Compound & Symmetry & Method & Result & measured \\
\hline
Co$_4$Ru$_3$ & I4/mmm, No. 139 & r2SCAN & density 10.52 g/cm³; energy above competing phases 235 meV/atom; cohesive energy 5.16 eV/atom; states at Fermi level 1.11 per eV per atom & - \\
ordered AgAlTe$_{1.5}$S$_{0.5}$ & C2, No. 5 & r2SCAN & density 5.07 g/cm³; energy above competing phases 31 meV/atom; cohesive energy 3.37 eV/atom & - \\
Bi4Te5S & R-3m & optB86b-vdW & density 7.54 g/cm³; energy above competing phases 3 meV/atom & - \\
MgAgIn$_{14}$ & P4/mmm, No. 123 & r2SCAN & density 7.20 g/cm³; cohesive energy 2.39 eV/atom; states at Fermi level 0.35 per eV per atom & - \\
Y$_4$IrAg & F$\bar{4}$3m, No. 216 & r2SCAN & density 7.05 g/cm³; energy above competing phases 12 meV/atom; cohesive energy 4.91 eV/atom; states at Fermi level 0.96 per eV per atom & - \\
Cu$_2$MnSe$_4$ & P$\bar{3}$m1, No. 164 & r2SCAN & density 5.66 g/cm³; energy above competing phases -8 meV/atom; cohesive energy 3.44 eV/atom; states at Fermi level 0.53 per eV per atom & - \\
RuIn$_3$ & P4$_2$/mnm, No. 136 & r2SCAN & density 8.22 g/cm³; energy above competing phases -241 meV/atom; cohesive energy 3.62 eV/atom & - \\
Ta$_2$Fe$_3$Ge & R$\bar{3}$m, No. 166 & r2SCAN & density 12.18 g/cm³; energy above competing phases 10 meV/atom; cohesive energy 5.86 eV/atom; states at Fermi level 0.84 per eV per atom & - \\
Sc$_2$GaAs & Cmcm, No. 63 & r2SCAN & density 4.78 g/cm³; energy above competing phases 8 meV/atom; cohesive energy 4.57 eV/atom; states at Fermi level 0.43 per eV per atom & - \\
BaZrO$_3$ & I4/mcm, No. 140 & r2SCAN & density 6.18 g/cm³; energy above competing phases -52 meV/atom; cohesive energy 6.85 eV/atom & BaZrO3 (cubic, Pm-3m): density = 6.26 g/cm³ (theoretical (X-ray) density) \\
Fe3Co4 & I4/mmm & r2SCAN & density 8.46 g/cm³; energy above competing phases -1 meV/atom; cohesive energy 4.88 eV/atom; states at Fermi level 0.36 per eV per atom & - \\
Ag$_8$Sn$_3$ & C2/m, No. 12 & r2SCAN & density 9.62 g/cm³; energy above competing phases 54 meV/atom; cohesive energy 2.92 eV/atom; states at Fermi level 0.32 per eV per atom & - \\
BeGeAsP & Cc, No. 9 & r2SCAN & density 4.19 g/cm³; energy above competing phases 3 meV/atom; cohesive energy 3.77 eV/atom & - \\
chalcopyrite CuAlS2 & I-42d & r2SCAN & density 3.50 g/cm³; energy above competing phases -62 meV/atom; cohesive energy 4.32 eV/atom & density = 3.47 g/cm³ (chalcopyrite) \\
Ni$_4$Nb$_2$O$_9$ & P$\bar{3}$c1, No. 165 & r²SCAN+U & density 5.91 g/cm³; energy above competing phases 22 meV/atom & - \\
Y3InN & Pm-3m & r2SCAN & density 5.90 g/cm³; energy above competing phases -97 meV/atom; cohesive energy 5.09 eV/atom; states at Fermi level 0.40 per eV per atom & - \\
Th$_2$Ru$_2$Pb & Cmmm, No. 65 & rev-vdW-DF2 & density 12.18 g/cm³; energy above competing phases -55 meV/atom; states at Fermi level 0.62 per eV per atom & - \\
TlBrF & Pm, No. 6 & r2SCAN & density 6.53 g/cm³; energy above competing phases 27 meV/atom; cohesive energy 2.79 eV/atom & - \\
Ca3Au2Zn2P4 & P-3m1 & r2SCAN & density 5.74 g/cm³; energy above competing phases 21 meV/atom; cohesive energy 3.61 eV/atom; states at Fermi level 0.07 per eV per atom & - \\
CdSc2O2 & I4/mmm & r2SCAN & density 5.06 g/cm³; energy above competing phases 149 meV/atom; cohesive energy 5.48 eV/atom; states at Fermi level 0.22 per eV per atom & - \\
ZrNb$_2$N$_2$ & R$\bar{3}$m, No. 166 & r2SCAN & density 7.78 g/cm³; energy above competing phases 109 meV/atom; cohesive energy 6.93 eV/atom; states at Fermi level 0.42 per eV per atom & - \\
TiMo & Pm-3m & r2SCAN & density 7.62 g/cm³; energy above competing phases 115 meV/atom; cohesive energy 5.16 eV/atom; states at Fermi level 1.81 per eV per atom & - \\
CsMo3S3 & P63/m & r²SCAN+rVV10 & density 5.25 g/cm³; energy above competing phases -64 meV/atom; cohesive energy 4.97 eV/atom & - \\
Ag$_2$CdSiSe$_4$ & I$\bar{4}$, No. 82 & r²SCAN+rVV10 & density 5.51 g/cm³; energy above competing phases 18 meV/atom; cohesive energy 3.33 eV/atom & - \\
Ag$_2$GeS$_3$ & Cmc2$_1$, No. 36 & r2SCAN & density 4.76 g/cm³; energy above competing phases 5 meV/atom; cohesive energy 3.38 eV/atom & density = 4.82 g/cm³ (orthorhombic, experimental) \\
InGeO$_3$ & C2/m, No. 12 & r2SCAN & density 5.86 g/cm³; energy above competing phases 5 meV/atom; cohesive energy 4.68 eV/atom & - \\
MgRb$_{2}$SiTe$_{4}$ & I$\bar{4}$2m, tetragonal & r2SCAN & density 4.29 g/cm³; energy above competing phases -6 meV/atom; cohesive energy 3.01 eV/atom & - \\
rock-salt YAs & Fm-3m & PBEsol & density 5.73 g/cm³; energy above competing phases -245 meV/atom; states at Fermi level 0.11 per eV per atom & density = 5.59 g/cm³ (cubic) \\
pyrochlore Ca$_2$Ru$_2$O$_7$ & - & r2SCAN & density 4.94 g/cm³; energy above competing phases 9 meV/atom; cohesive energy 5.31 eV/atom & - \\
CaCuSb & P6$_3$/mmc, No. 194 & r2SCAN & density 5.35 g/cm³; energy above competing phases -63 meV/atom; cohesive energy 3.63 eV/atom; states at Fermi level 0.02 per eV per atom & - \\
BaFeN$_2$ & Cmce, No. 64 & r2SCAN & density 5.81 g/cm³; energy above competing phases -18 meV/atom; cohesive energy 4.65 eV/atom & - \\
brownmillerite Sr$_2$In$_2$O$_5$ & Ima2, No. 46 & PBEsol & density 5.80 g/cm³; energy above competing phases 48 meV/atom & - \\